When SnMgLi<sub>2</sub>Se<sub>2</sub>S<sub>2</sub> (No. 7) is calculated with SevenNet-0 (machine-learned potential), the atomic volume is 24.6 A^3/atom. When intermetallic Fe<sub>4</sub>PdNi<sub>7</sub> (No. 65) is calculated with PET-OMat-S (machine-learned potential), the atomic volume is 11.5 A^3/atom.